Calculated properties

Experiment gives Ta2Si (I4/mcm) a = 6.157 Å (tetragonal) and a density of 13.554 g/cm³ (X-ray). When tetragonal Ta2Si (ditantalum silicide) [I4/mcm, #140] is calculated with PBEsol, the lattice parameter a is 6.141 Å, the c-axis lattice parameter is 5.038 Å, the density is 13.63 g cm⁻³, the average nearest-neighbor distance is 2.587 Å and the shortest interatomic distance is 2.519 Å.
We ran PBEsol on FeCoB [Ima2] and found that its density of electronic states g(E) within roughly 0.2 eV on either side of the Fermi level is 0.719 states/eV per atom, its spin polarization near the Fermi level is -22.33 % and its largest local spin magnetic moment μ_spin is 1.978 μ_B.
We ran PBEsol on the tetragonal PbZnPF (100) surface [P4/nmm, #129] (film thickness 7.9 Å) and found that its valence band maximum below the vacuum level is 4.71 eV.
When a neutral tantalum vacancy (V_Ta) in trigonal K3Ta2NbO9 [P-3m1, #164] (30 atoms per supercell, pure elements as reference) is calculated with MACE-MPA-0+D3(BJ) (machine-learned potential), the ΔE_f is 17.03 eV.